When an O atom (bonded to 2 In, 1 Ga and 1 Zn; 3.01 Å from the defect) at an O vacancy with one H 3.1 Å away (charge -1; as H on metal; the missing O was bonded to 1 Ga and 2 Zn; the metals nearest to the vacant site are Zn at 1.6 Å, Ga at 1.6 Å, Zn at 2.2 Å, Zn at 2.6 Å and In at 3.3 Å) in amorphous In-Ga-Zn oxide (In:Ga:Zn = 2:1:1) is calculated with r2SCAN (remark: such values missed their lab check; a learned potential made the glass; the structure isn't a minimum in HSE06; it may ionize in a larger cell; metals trap two of the electrons, and in HSE06 such forms are almost never as stable as charge +1), the ¹⁷O QCC (C_Q) is 2.75 MHz and the η (EFG) is 0.60.

We ran transition-state theory on RPBE with PBEsol's prefactor on W_1 on Zr(0001) (remark: the same calculation in r2SCAN+rVV10 missed its lab check on barriers; the program warned about an electronic state; functionals disagree on its spin; the slab's magnetism may be an artefact) and found that its site-to-site jump frequency per path along the easiest direction at 25 °C is 5.9e+06 s⁻¹, its site-to-site jump frequency per path along the easiest direction at 100 °C is 7.5e+07 s⁻¹, its site-to-site jump frequency per path along the easiest direction at 250 °C is 1.3e+09 s⁻¹ and its site-to-site jump frequency per path along the easiest direction at 400 °C is 6.6e+09 s⁻¹.

We ran r2SCAN+rVV10 on rescaled PBEsol geometries on the [0001]-oriented step edge on the (10-10) face of Co (P63/mmc, No. 194) (monolayer-high step on the unreconstructed (3-1-20) vicinal surface, 6.1 Å wide terraces with closely spaced top two planes, edge termination second lowest in PBEsol energy, with 5-fold coordinated Co as its least coordinated atom) (remark: this method missed its lab check; a single point with large forces left, so relaxing it would change the energy) and found that its E_step per period along the step is 1010 meV and its ledge energy per unit length is 252.2 meV/Å.

We ran r2SCAN+rVV10//rev-vdW-DF2 on cyclo[CH2CH2CH2CH2CH2CH2]* → cyclo[CH2CH2CH2CH2CH2CH]* + H* on Al/Ru-terminated RuAl(110) (remark: the same calculation in rev-vdW-DF2 missed its lab check; the slab's lower magnetic state isn't used) and found that its E_TS − E_IS, with the adsorbed reactant as initial state is 0.68 eV and its apparent activation barrier, referenced to the gas-phase reactant is -0.17 eV.

We ran r2SCAN on an O atom (bonded to 1 In and 2 Ga; to 2 In and 2 Ga without the defect; 2.98 Å from the defect) at interstitial H (charge -1; as a hydroxyl; nearest metals In at 2.8 Å, In at 2.9 Å, Ga at 2.9 Å, In at 3.0 Å and In at 3.1 Å) in a-InGaO (In:Ga = 2:1) (remark: not checked against measurements; a learned potential made the glass; metals trap two of the electrons, and in HSE06 such forms are almost never as stable as charge +1; includes a lasting rearrangement of the glass; without the cell's charged background, about 0.2 eV higher per unit of positive charge; with the core hole its sign may differ) and found that its initial-state O 1s core-level binding energy shift relative to the O average in the defect-free film is -0.25 eV and its initial-state chemical shift of the O 1s XPS binding energy from the same atom's defect-free value is -0.52 eV.

We ran LAK on r2SCAN geometries on an O atom (bonded to 2 In, 1 Ga and 1 Zn; 3.18 Å from the defect) at an O vacancy holding two H (charge +2; as one H on metal and a hydroxyl; the missing O was bonded to 1 In and 2 Ga; nearest metals Ga at 1.9 Å, Ga at 2.2 Å, In at 2.8 Å, In at 3.4 Å and In at 3.5 Å) in amorphous InGaZnO_x (In/Ga/Zn molar ratio 3/1/1) (remark: such values missed their lab check; a learned potential made the glass) and found that its ¹⁷O QCC (C_Q) is 3.12 MHz.

When the reaction Cl* + H* → HCl(g) (recombinative desorption) at two top atoms that face each other across a trough (Si-Cl and Si-H) on H/Si(110) surface, H-covered everywhere but the reaction site (1.25 nm² surface cell) is calculated with HSE06-D3(BJ)//r2SCAN+rVV10 (remark: r2SCAN+rVV10 missed its lab check on barriers), the energy barrier is 2.96 eV, the backward barrier from the adsorbed products is 0.10 eV and the E_a,overall incl. desorption (largest energy increase from any state to a later one) is 3.13 eV.

When the point defect In_{P} in zinc-blende InP (F-43m, No. 216) (M_tot = 0 μ_B at q = +4, M_tot = 1 μ_B at q = +3) is calculated with DD-r2SCAN + one-dimensional multiphonon theory with HSE06 coupling (remark: one charge is never the lowest (negative U); the carrier changes its orbital on the way; one vibration describes it poorly; from an extrapolated curve; other routes probably dominate; such values missed their lab check badly, and real capture can be far faster), the direct multiphonon electron capture cross-section at room temperature, charge state +4 is 6.2e-22 cm².